DFT results

Formula & Space group & System & Functional & Remark & Result \\
\hline
Pd1 Rh1 Sr6 & Amm2, orthorhombic & - & r2SCAN+rVV10 & - & average volume per atom 37.6 Å^3/atom \\
wadsleyite (Mg2SiO4) & Imma & Si vacancy & r2SCAN with HSE06 band edges & further charges may be stable & zero-phonon line for electron capture in charge state -3 2.39 eV; structural relaxation energy after a defect of charge -3 captures an electron 1.45 eV; avg. phonon energy (e⁻ capture at q = -3) 65 meV; lower-bound Huang-Rhys factor for capture of an electron by the defect with charge -3 22.1; classical activation energy for non-radiative electron capture by a centre of charge -3 0.15 eV; E_em (radiative e⁻ capture, initial charge -3) 0.94 eV \\
zirconium silicate & I41/amd, tetragonal & interstitial W diffusion, zircon-type, charge state +6 & r2SCAN & - & migration barrier height along [0 0 1] 1.42 eV; upper limit of the migration energy for three-dimensional diffusion 2.07 eV \\
Be1 Cd2 O3 & Cmc21, orthorhombic & missing O atom (VO), Wyck. 4a, frac. coords. 0 0.41 0.16 & r2SCAN with HSE06 band edges & further charges may be stable & FWHM at 300 K of the luminescence from hole capture by a centre of charge +1 0.42 eV \\
boron carbide (B13C2) & - & (10-14) face, top layer B, then 3 B & r2SCAN & - & vacuum work function 4.82 eV \\
As2 Ba1 Ge1 O8 (100) surface & C2/m, monoclinic & top layer O, then O and As, from the bulk band edges & r2SCAN & - & ionization potential 9.09 eV \\
beta-iron tetraphosphide & - & - & r2SCAN & - & enthalpy of formation -0.35 eV/atom \\
Ag10 O13 Si4 & P-1, triclinic & H at an interstitial site (H_i) & DD-RSH-CAM & - & trap level E_t − E_v (1+/0) 2.57 eV; trap depth E_c − E_t (1+/0) 0.05 eV \\